First-principles data

orthorhombic Na(NH$_3$)$_2$NH$_2$ (space group C222$_1$, no. 20) was studied in r2SCAN+rVV10, where its mean atoms-in-molecules (AIM) charge on Na equals 0.88 e, its mean atoms-in-molecules (AIM) charge on N equals -1.26 e and its mean atoms-in-molecules (AIM) charge on H equals 0.36 e.

orthorhombic ZrPd$_5$Pt$_6$ (space group Immm, no. 71) was studied in r2SCAN meta-GGA, where its mean atoms-in-molecules (AIM) charge on Zr equals 1.93 e, its mean atoms-in-molecules (AIM) charge on Pd equals 0.02 e and its mean atoms-in-molecules (AIM) charge on Pt equals -0.34 e.

VFe3Ni12 (space group P4/mmm) was studied in r2SCAN meta-GGA, where its mean atoms-in-molecules (AIM) charge on V equals 1.16 e, its mean atoms-in-molecules (AIM) charge on Fe equals 0.53 e and its mean atoms-in-molecules (AIM) charge on Ni equals -0.23 e.

Within r2SCAN+rVV10, rhombohedral CsYIn$_2$I$_6$ (space group R3, no. 146) is found to have a mean atoms-in-molecules (AIM) charge on Cs of 0.84 e, a mean atoms-in-molecules (AIM) charge on Y of 1.98 e, a mean atoms-in-molecules (AIM) charge on In of 0.64 e and a mean atoms-in-molecules (AIM) charge on I of -0.68 e.

Within r2SCAN+rVV10, CaCuScTe3 (space group Cmcm) is found to have a mean atoms-in-molecules (AIM) charge on Ca of 1.49 e, a mean atoms-in-molecules (AIM) charge on Cu of 0.13 e, a mean atoms-in-molecules (AIM) charge on Sc of 1.69 e and a mean atoms-in-molecules (AIM) charge on Te of -1.10 e.

Within r2SCAN meta-GGA, orthorhombic Cu$_4$GaGe (space group Imma, no. 74) is found to have a mean atoms-in-molecules (AIM) charge on Cu of -0.04 e, a mean atoms-in-molecules (AIM) charge on Ga of 0.18 e and a mean atoms-in-molecules (AIM) charge on Ge of -0.03 e.

Within r2SCAN+rVV10, triclinic C$_5$H$_6$AgClN$_2$O$_4$ (space group P$\bar{1}$, no. 2) is found to have a mean atoms-in-molecules (AIM) charge on Ag of 0.65 e, a mean atoms-in-molecules (AIM) charge on C of 0.29 e, a mean atoms-in-molecules (AIM) charge on O of -1.05 e, a mean atoms-in-molecules (AIM) charge on N of -1.27 e, a mean atoms-in-molecules (AIM) charge on H of 0.23 e and a mean atoms-in-molecules (AIM) charge on Cl of 3.27 e.

Within r2SCAN+rVV10, C13H14N2O3 (space group P21) is found to have a mean atoms-in-molecules (AIM) charge on C of 0.34 e, a mean atoms-in-molecules (AIM) charge on H of 0.07 e, a mean atoms-in-molecules (AIM) charge on O of -1.21 e and a mean atoms-in-molecules (AIM) charge on N of -0.86 e.

Within r2SCAN meta-GGA, hexagonal SrPdCu (space group P$\bar{6}$m2, no. 187) is found to have a mean atoms-in-molecules (AIM) charge on Sr of 1.39 e, a mean atoms-in-molecules (AIM) charge on Pd of -1.00 e and a mean atoms-in-molecules (AIM) charge on Cu of -0.39 e.

Within r2SCAN meta-GGA, orthorhombic BaPdTlPb (space group Cmc2$_1$, no. 36) is found to have a mean atoms-in-molecules (AIM) charge on Ba of 1.26 e, a mean atoms-in-molecules (AIM) charge on Pd of -0.70 e, a mean atoms-in-molecules (AIM) charge on Tl of -0.27 e and a mean atoms-in-molecules (AIM) charge on Pb of -0.28 e.

monoclinic Y$_6$CN$_2$ (space group C2/m, no. 12) was studied in r2SCAN+rVV10, where its mean atoms-in-molecules (AIM) charge on Y equals 1.11 e, its mean atoms-in-molecules (AIM) charge on C equals -2.40 e and its mean atoms-in-molecules (AIM) charge on N equals -2.06 e.

Within r2SCAN meta-GGA, tetragonal Ti$_4$Ga$_5$Sn (space group P4/m, no. 83) is found to have a mean atoms-in-molecules (AIM) charge on Ti of 1.05 e, a mean atoms-in-molecules (AIM) charge on Ga of -0.66 e and a mean atoms-in-molecules (AIM) charge on Sn of -0.89 e.

tetragonal Fr$_4$CrS$_4$ (space group P4$_2$/nmc, no. 137) was studied in r2SCAN+rVV10, where its mean atoms-in-molecules (AIM) charge on Fr equals 0.80 e, its mean atoms-in-molecules (AIM) charge on Cr equals 1.38 e and its mean atoms-in-molecules (AIM) charge on S equals -1.14 e.

trigonal MnTaVO$_6$ (space group P$\bar{3}$1c, no. 163) was studied in r2SCAN+U, where its mean atoms-in-molecules (AIM) charge on Mn equals 1.68 e, its mean atoms-in-molecules (AIM) charge on Ta equals 2.99 e, its mean atoms-in-molecules (AIM) charge on V equals 2.37 e and its mean atoms-in-molecules (AIM) charge on O equals -1.17 e.

Within r2SCAN meta-GGA, triclinic RaH$_2$SiP$_4$O$_{14}$ (space group P$\bar{1}$, no. 2) is found to have a mean atoms-in-molecules (AIM) charge on Ra of 1.77 e, a mean atoms-in-molecules (AIM) charge on H of 0.68 e, a mean atoms-in-molecules (AIM) charge on Si of 3.39 e, a mean atoms-in-molecules (AIM) charge on P of 3.90 e and a mean atoms-in-molecules (AIM) charge on O of -1.58 e.

monoclinic TlHgIBr$_2$ (space group P2$_1$/m, no. 11) was studied in r2SCAN+rVV10, where its mean atoms-in-molecules (AIM) charge on Tl equals 0.68 e, its mean atoms-in-molecules (AIM) charge on Hg equals 0.63 e, its mean atoms-in-molecules (AIM) charge on I equals -0.30 e and its mean atoms-in-molecules (AIM) charge on Br equals -0.50 e.

Y6Ru2Al (space group Immm) was studied in r2SCAN meta-GGA, where its mean atoms-in-molecules (AIM) charge on Y equals 1.18 e, its mean atoms-in-molecules (AIM) charge on Ru equals -2.53 e and its mean atoms-in-molecules (AIM) charge on Al equals -2.06 e.

Within r2SCAN meta-GGA, monoclinic Ca$_6$Ag$_3$Si$_5$ (space group Cm, no. 8) is found to have a mean atoms-in-molecules (AIM) charge on Ca of 1.37 e, a mean atoms-in-molecules (AIM) charge on Ag of -0.72 e and a mean atoms-in-molecules (AIM) charge on Si of -1.21 e.

Within r2SCAN+rVV10, Br6CdRbSb (space group P312) is found to have a mean atoms-in-molecules (AIM) charge on Rb of 0.86 e, a mean atoms-in-molecules (AIM) charge on Cd of 1.10 e, a mean atoms-in-molecules (AIM) charge on Sb of 1.45 e and a mean atoms-in-molecules (AIM) charge on Br of -0.57 e.

hexagonal SrMg$_6$In$_4$ (space group P$\bar{6}$m2, no. 187) was studied in r2SCAN meta-GGA, where its mean atoms-in-molecules (AIM) charge on Sr equals 1.37 e, its mean atoms-in-molecules (AIM) charge on Mg equals 1.37 e and its mean atoms-in-molecules (AIM) charge on In equals -2.40 e.

Within r2SCAN meta-GGA, tetragonal La$_2$Ni$_4$AsP$_3$ (space group P$\bar{4}$m2, no. 115) is found to have a mean atoms-in-molecules (AIM) charge on La of 1.56 e, a mean atoms-in-molecules (AIM) charge on Ni of -0.06 e, a mean atoms-in-molecules (AIM) charge on As of -0.40 e and a mean atoms-in-molecules (AIM) charge on P of -0.82 e.

Within r2SCAN meta-GGA, monoclinic HfZrTiNi$_3$PdAs$_4$ (space group Pm, no. 6) is found to have a mean atoms-in-molecules (AIM) charge on Hf of 1.71 e, a mean atoms-in-molecules (AIM) charge on Zr of 1.61 e, a mean atoms-in-molecules (AIM) charge on Ti of 1.43 e, a mean atoms-in-molecules (AIM) charge on Ni of -0.19 e, a mean atoms-in-molecules (AIM) charge on Pd of -0.59 e and a mean atoms-in-molecules (AIM) charge on As of -0.90 e.

rhombohedral SrNiCuIn (space group R3m, no. 160) was studied in r2SCAN meta-GGA, where its mean atoms-in-molecules (AIM) charge on Sr equals 1.36 e, its mean atoms-in-molecules (AIM) charge on Ni equals -0.65 e, its mean atoms-in-molecules (AIM) charge on Cu equals -0.50 e and its mean atoms-in-molecules (AIM) charge on In equals -0.20 e.

Within r2SCAN meta-GGA, Ca3Pd2Pt7 (space group R-3m) is found to have a mean atoms-in-molecules (AIM) charge on Ca of 1.45 e, a mean atoms-in-molecules (AIM) charge on Pd of -0.21 e and a mean atoms-in-molecules (AIM) charge on Pt of -0.56 e.

Within r2SCAN meta-GGA, cubic La$_4$RuAg (space group F$\bar{4}$3m, no. 216) is found to have a mean atoms-in-molecules (AIM) charge on La of 0.78 e, a mean atoms-in-molecules (AIM) charge on Ru of -1.91 e and a mean atoms-in-molecules (AIM) charge on Ag of -1.17 e.

Within r2SCAN meta-GGA, hexagonal SrTiGe$_3$ (space group P6$_3$/mmc, no. 194) is found to have a mean atoms-in-molecules (AIM) charge on Sr of 1.37 e, a mean atoms-in-molecules (AIM) charge on Ti of 1.23 e and a mean atoms-in-molecules (AIM) charge on Ge of -0.87 e.

Within r2SCAN meta-GGA, ScNiC2 (space group P4/nmm) is found to have a mean atoms-in-molecules (AIM) charge on Sc of 1.75 e, a mean atoms-in-molecules (AIM) charge on Ni of 0.26 e and a mean atoms-in-molecules (AIM) charge on C of -1.01 e.

Within r2SCAN meta-GGA, monoclinic Ti$_5$Nb$_2$ (space group C2/c, no. 15) is found to have a mean atoms-in-molecules (AIM) charge on Ti of 0.42 e and a mean atoms-in-molecules (AIM) charge on Nb of -1.05 e.

triclinic C$_{13}$H$_{14}$AgClN$_2$O$_4$S$_2$ (space group P$\bar{1}$, no. 2) was studied in r2SCAN+rVV10, where its mean atoms-in-molecules (AIM) charge on Cl equals 3.29 e.

Within r2SCAN meta-GGA, monoclinic K$_2$Cd$_3$F$_8$ (space group C2/m, no. 12) is found to have a mean atoms-in-molecules (AIM) charge on K of 0.91 e, a mean atoms-in-molecules (AIM) charge on Cd of 1.48 e and a mean atoms-in-molecules (AIM) charge on F of -0.78 e.

monoclinic Na$_2$BiAsSe$_4$ (space group P2/m, no. 10) was studied in r2SCAN+rVV10, where its mean atoms-in-molecules (AIM) charge on Na equals 0.85 e, its mean atoms-in-molecules (AIM) charge on Bi equals 1.18 e, its mean atoms-in-molecules (AIM) charge on As equals 0.71 e and its mean atoms-in-molecules (AIM) charge on Se equals -0.90 e.

orthorhombic BeInPO$_4$ (space group Pna2$_1$, no. 33) was studied in r2SCAN meta-GGA, where its mean atoms-in-molecules (AIM) charge on Be equals 1.77 e, its mean atoms-in-molecules (AIM) charge on In equals 0.84 e, its mean atoms-in-molecules (AIM) charge on P equals 3.90 e and its mean atoms-in-molecules (AIM) charge on O equals -1.63 e.